We ran r2SCAN+rVV10 on orthorhombic ordered Mg0.25Zn0.75O (space group Pmn2_1, no. 31) and found that its density is 5.04 g/cm³, its energy above competing phases is 30 meV/atom and its cohesive energy is 4.26 eV/atom.

When tetragonal Al5Mn3 (space group P4/mmm, no. 123) is calculated with r²SCAN, the density is 4.37 g/cm³, the energy above competing phases is 47 meV/atom, the cohesive energy is 3.69 eV/atom and the states at Fermi level is 0.32 per eV per atom.

We ran r2SCAN+rVV10 on Zr3Cd2O (space group P4132) and found that its density is 8.06 g/cm³, its energy above competing phases is 24 meV/atom, its cohesive energy is 4.98 eV/atom and its states at Fermi level is 0.65 per eV per atom.

We ran r²SCAN on cubic SnMg2 and found that its density is 3.60 g/cm³, its energy above competing phases is -65 meV/atom and its cohesive energy is 2.49 eV/atom. When it is measured, the density is 3.57 g/cm³ (antifluorite).

When tetragonal Th2SbN2 (space group I4/mmm, no. 139) is calculated with r2SCAN+rVV10, the density is 9.03 g/cm³, the energy above competing phases is -26 meV/atom, the cohesive energy is 6.75 eV/atom and the states at Fermi level is 0.18 per eV per atom. Measurements on it find a density of 9.17 g/cm³ (U2N2Sb type, X-ray density).

We ran r²SCAN on tetragonal BiSc2O (space group P4/nmm, no. 129) and found that its density is 6.97 g/cm³, its energy above competing phases is 52 meV/atom, its cohesive energy is 5.30 eV/atom and its states at Fermi level is 0.46 per eV per atom.

When tetragonal BiSnGa (space group I4mm, no. 107) is calculated with r²SCAN, the density is 8.16 g/cm³, the energy above competing phases is 234 meV/atom, the cohesive energy is 2.58 eV/atom and the states at Fermi level is 0.46 per eV per atom.

We ran r2SCAN+U on monoclinic CuCo2P2O8 (space group P2_1/c, no. 14) and found that its density is 3.85 g/cm³ and its energy above competing phases is 28 meV/atom.

We ran r²SCAN on tetragonal Fe3V2Si (space group I4_1/amd, no. 141) and found that its density is 6.88 g/cm³, its energy above competing phases is 107 meV/atom, its cohesive energy is 4.87 eV/atom and its states at Fermi level is 0.51 per eV per atom.

We ran r²SCAN on NaCl-type BiGd and found that its density is 9.36 g/cm³, its energy above competing phases is -208 meV/atom, its cohesive energy is 4.24 eV/atom and its states at Fermi level is 0.11 per eV per atom.

We ran PBEsol on orthorhombic Cu10LaBa (space group Pmmm, no. 47) and found that its density is 8.07 g/cm³, its energy above competing phases is 29 meV/atom and its states at Fermi level is 0.51 per eV per atom.

We ran r2SCAN+rVV10 on monoclinic Al2Sr3As4 (space group C2/c, no. 15) and found that its density is 4.27 g/cm³, its energy above competing phases is -42 meV/atom and its cohesive energy is 4.01 eV/atom. Measurements on it find a density of 4.259 g/cm³ (monoclinic, 200 K, from X-ray cell).

We ran r2SCAN+rVV10 on tetragonal GdRbS4 (space group P4/nbm, no. 125) and found that its density is 4.23 g/cm³, its energy above competing phases is -1 meV/atom and its cohesive energy is 4.35 eV/atom.

When In2GeS (space group I-42d) is calculated with r²SCAN, the density is 4.99 g/cm³, the energy above competing phases is 16 meV/atom and the cohesive energy is 3.25 eV/atom.

We ran r²SCAN on Y2Ni4GaSi3 (space group P-4m2) and found that its density is 6.29 g/cm³, its energy above competing phases is 5 meV/atom, its cohesive energy is 5.18 eV/atom and its states at Fermi level is 0.54 per eV per atom.

When monoclinic CoCu2SiO5 (space group C2/c, no. 15) is calculated with r2SCAN+U, the density is 5.07 g/cm³ and the energy above competing phases is 207 meV/atom.

When tetragonal SnRh8 (space group I4/mmm, no. 139) is calculated with r²SCAN, the density is 12.07 g/cm³, the energy above competing phases is 56 meV/atom, the cohesive energy is 5.24 eV/atom and the states at Fermi level is 1.29 per eV per atom.

When hexagonal Ca3BO3P (space group P6_3/mmc, no. 194) is calculated with r2SCAN+rVV10, the density is 2.69 g/cm³, the energy above competing phases is -9 meV/atom and the cohesive energy is 5.77 eV/atom.

When orthorhombic ordered Cd0.2Zn0.8Se0.8S0.2 (space group Imm2, no. 44) is calculated with r²SCAN, the density is 5.17 g/cm³, the energy above competing phases is 13 meV/atom and the cohesive energy is 2.85 eV/atom.

We ran r²SCAN on AgInSeS (space group I212121) and found that its density is 5.28 g/cm³, its energy above competing phases is 2 meV/atom and its cohesive energy is 3.24 eV/atom.

When MnP-type PtGe (space group Pnma) is calculated with r2SCAN+rVV10, the density is 13.71 g/cm³, the energy above competing phases is -36 meV/atom, the cohesive energy is 5.57 eV/atom and the states at Fermi level is 0.23 per eV per atom.

When monoclinic OsTi5 (space group C2/m, no. 12) is calculated with r²SCAN, the density is 7.34 g/cm³, the energy above competing phases is 2 meV/atom, the cohesive energy is 5.55 eV/atom and the states at Fermi level is 0.89 per eV per atom.

When orthorhombic BaZn2B2O6 (space group P2_12_12_1, no. 19) is calculated with r²SCAN, the density is 4.61 g/cm³, the energy above competing phases is 5 meV/atom and the cohesive energy is 5.56 eV/atom.

When Ca2Hf3O8 (space group C2/m) is calculated with r²SCAN, the density is 6.75 g/cm³, the energy above competing phases is 62 meV/atom and the cohesive energy is 7.16 eV/atom.